DFT results

Task: estimate the DFT (LDA) result for Y3Ag2Si4 (010) [#12] (6.3-Å-thick slab).
Answer: electron work function 4.16 eV

Q: What does hybrid DFT (HSE06) give for Y4IrAg3 (110) [#123] (7.4-Å-thick slab)?
A: The electron work function is 3.26 eV.